Computed values

With MS2, we obtain for TlAgMnSnI6 in R3 a directional harmonic mean hole mass ⟨1/m$_{h}$*⟩⁻¹ of 0.644 m0 and a maximum local spin moment of 4.337 μ_B. Calculations on YSc3In2N6 in Amm2 (-1.2% biaxial strain in the (001) plane) with DFT (r2SCAN) (remark: doubtful: two programs disagree under PBEsol) yield a directional harmonic mean hole mass ⟨1/m$_{h}$*⟩⁻¹ of 0.668 m0. With MGGAC, we obtain for WMoZrO$_{8}$ in Cm, #8 (at 3 GPa) a directional harmonic mean hole mass ⟨1/m$_{h}$*⟩⁻¹ of 1.885 m0. Calculations on scotlandite (PbSO$_{3}$) with DFT (PBEsol) yield a directional harmonic mean hole mass ⟨1/m$_{h}$*⟩⁻¹ of 2.897 m0. With hybrid DFT (HSE06), we obtain for h-WO$_{3}$ in P6/mmm, #191 (remark: doubtful) a directional harmonic mean hole mass ⟨1/m$_{h}$*⟩⁻¹ of 1.739 m0. Calculations on C24H15BiF6O8S8 in P-1 with r2SCAN+D3(BJ) (remark: doubtful) yield a directional harmonic mean hole mass ⟨1/m$_{h}$*⟩⁻¹ of 1.970 m0. With rev-vdW-DF2, we obtain for ordered Hf$_{0.5}$Zr$_{0.5}$O$_{2}$ in P$\bar{4}$m2, #115 (remark: doubtful) a directional harmonic mean hole mass ⟨1/m$_{h}$*⟩⁻¹ of 1.232 m0. With hybrid DFT (HSE06), we obtain for C4H7BrINSe2 in Cc (remark: doubtful) a directional harmonic mean hole mass ⟨1/m$_{h}$*⟩⁻¹ of 4.410 m0. Calculations on KNaMnH6 in F-43m with DFT (LDA) (remark: doubtful) yield a directional harmonic mean hole mass ⟨1/m$_{h}$*⟩⁻¹ of 1.788 m0. With DFT (r2SCAN), we obtain for GaTlCl$_{6}$ in C2, #5 (remark: doubtful) a directional harmonic mean hole mass ⟨1/m$_{h}$*⟩⁻¹ of 2.048 m0. With DFT (r2SCAN), we obtain for Li$_{5}$NCl$_{2}$ in Immm, #71 a directional harmonic mean hole mass ⟨1/m$_{h}$*⟩⁻¹ of 3.151 m0. With r2SCAN+D3(BJ), we obtain for Ga4TeS3 in Pm a directional harmonic mean hole mass ⟨1/m$_{h}$*⟩⁻¹ of 0.437 m0. With DFT (LDA), we obtain for MgAg2SiTe4 in I-42m, no. 121 (-1.5% [110] uniaxial strain, lateral dimensions fixed) a directional harmonic mean hole mass ⟨1/m$_{h}$*⟩⁻¹ of 0.209 m0. With SOGGA, we obtain for Li2RaGeSe4 in I-42m (-2.4% uniaxial strain along [100]) a directional harmonic mean hole mass ⟨1/m$_{h}$*⟩⁻¹ of 0.746 m0, a ΔE vs. the undeformed cell of 2.106 meV atom⁻¹ and a stress along the uniaxial loading direction (positive for tension) of -1.074 GPa. Calculations on ordered In$_{0.875}$Ga$_{0.125}$Se$_{0.5}$S$_{0.5}$ in P3m1, #156 with r2SCAN+D3(BJ) yield a directional harmonic mean hole mass ⟨1/m$_{h}$*⟩⁻¹ of 0.333 m0. With r2SCAN+D3(BJ), we obtain for C$_{12}$H$_{14}$N$_{4}$O$_{2}$ in P2$_{1}$/c, #14 (at 3 GPa) (remark: doubtful) a directional harmonic mean hole mass ⟨1/m$_{h}$*⟩⁻¹ of 5.937 m0.